With r²SCAN, we obtain for a (100)-oriented surface of Ni<sub>2</sub>CaO<sub>5</sub> (Pmmn) (film thickness 7.2 Å) a calculated band gap of 0.25 eV. Calculations on Cu<sub>4</sub>YLaO<sub>8</sub> (I-4) with optPBE-vdW (remark: doubtful: it includes the strain energy of another functional's geometry) yield an energy of mixing from LaCu2O4 and YCu2O4 in the I41/a structure of 2.383 meV/atom. With HSE, we obtain for MoV<sub>3</sub> (Cmcm) a calculated band gap of 0.00 eV. With LDA+SOC, we obtain for GaBa (P6<sub>3</sub>/mmc) (remark: doubtful) a mean Fermi velocity of 3.516 10⁵ m/s. With GGA-PBEsol, we obtain for Sb<sub>In</sub> in thortveitite-type In<sub>2</sub>Si<sub>2</sub>O<sub>7</sub> (1 of 10 replaced) a calculated widest gap near the Fermi level of 1.948 eV and a calculated gap between filled and empty levels of 1.948 eV. Calculations on a (11-20)-oriented surface of Sc<sub>2</sub>N (P6<sub>3</sub>mc) (film thickness 9.6 Å) with GGA-PBEsol (remark: doubtful: the cells may differ in a second way, such as a distortion that only some of them made, so their differences needn't come from the stated change) yield a surface energy of 1.78 J/m². With GGA-PBEsol, we obtain for MnNaRb<sub>2</sub>H<sub>6</sub> (P-3m1) an elastic constant C44 of 4.42 GPa, a Poisson's ratio (Hill average) of 0.231, a longitudinal speed of sound in a polycrystal of 3.118 km/s, a transverse speed of sound in a polycrystal of 1.844 km/s and an elastic Debye temperature of 235.5 K. Calculations on a (101)-oriented surface of In<sub>4</sub>PdY<sub>5</sub> (P4/mmm) (film thickness 13.8 Å) with GGA-PBEsol yield a surface energy of 1.31 J/m². With BEEF-vdW, we obtain for Hg<sub>Ag</sub> in AgPd<sub>5</sub>P (P4/mmm) (1 of 4 replaced) a density of states within about 0.4 eV of the Fermi level of 0.499 states/eV per atom. Calculations on a (100)-oriented surface of Co<sub>2</sub>BaSi<sub>2</sub> (I4/mmm) (film thickness 7.8 Å) with HSE yield a work function of 2.81 eV. With r2SCAN+SOC, we obtain for a neutral Ti vacancy in Ti2WMoTe8 (P-6m2) (48-atom cell, from the pure elements) (remark: doubtful: it includes the strain energy of another functional's geometry) a formation energy of 2.98 eV. With HSE, we obtain for neutral V<sub>N</sub> (site 3 of 4) in ordered Sc<sub>0.5</sub>Al<sub>0.5</sub>N (P2/m) (24-site supercell, all Δμ = 0 relative to the elemental phases) (remark: doubtful: it includes the strain energy of another functional's geometry) a formation energy of 4.06 eV. With r2SCAN+D3(BJ), we obtain for P<sub>O</sub> (site 1 of 2) in Ti<sub>2</sub>O<sub>3</sub> (Immm) (1 of 27 replaced) a substitution energy of 5.89 eV. Calculations on a (100)-oriented surface of PtTa<sub>8</sub> (I4/mmm) (film thickness 4.8 Å) with r²SCAN yield a mean distance to the nearest neighbour of 2.711 Å, a distance between the film's outermost nuclei of 2.887 Å and a shortest distance between two atoms of 2.692 Å. Calculations on the (010) surface of ZnTe (Pmmn) (13.2 Å film) with BEEF-vdW yield an ionization potential of 5.27 eV. Experimentally, ZnTe (cubic) has an ionisation energy of 5.76 eV (298 K, photoelectric threshold). With r²SCAN, we obtain for a (110)-oriented surface of SnPdScLi (F-43m) (film thickness 11.4 Å) a surface energy of 1.18 J/m². With DFT-LDA, we obtain for Ga substituting for Ge in ZnGeO3 (Pnma) (1 in 8) (remark: doubtful: it includes the strain energy of another functional's geometry) a substitution energy of 1.41 eV. Calculations on Pb<sub>Sn</sub> in Sn<sub>4</sub>CuRu (Fmmm) (1 of 16 replaced) with GGA-PBEsol yield a density of states within about 0.4 eV of the Fermi level of 0.389 states/eV per atom. With GGA-PBEsol, we obtain for a (11-20)-oriented surface of Al2Ge2Nd (P-3m1, No. 164) (6.3 Å film) a surface energy of 1.02 J/m². With optB88-vdW, we obtain for a (11-20)-oriented surface of Cu<sub>4</sub>NiPtCo<sub>2</sub> (P3m1) (film thickness 3.8 Å) a work function of 4.57 eV. Calculations on P substituting for S in Pb3SSeTe (C2/m) (1 in 6) with HSE (remark: doubtful: it includes the strain energy of another functional's geometry) yield a substitution energy of 1.92 eV. Calculations on Ga<sub>Al</sub> in AlIn<sub>4</sub>As<sub>4</sub>Sb (I-4m2) (1 of 5 replaced) with HSE (remark: doubtful: it includes the strain energy of another functional's geometry) yield a substitution energy of 0.37 eV. With GGA-PBEsol, we obtain for the (11-20) surface of SrVZnF6 (P312) (10.8 Å film) a largest spin moment on one atom of 2.349 μB. With r2SCAN+D3(BJ), we obtain for neutral V<sub>Zn</sub> in ZnCaTeO<sub>5</sub> (C2/c) (32-site supercell, all Δμ = 0 relative to the elemental phases) a formation energy of 6.75 eV.